DFT results

Formula  Symmetry  Functional  Total magnetic moment per atom [Bohr magnetons per atom]
Sn2Pt3Mg2  #160  DFT-r2SCAN  0.00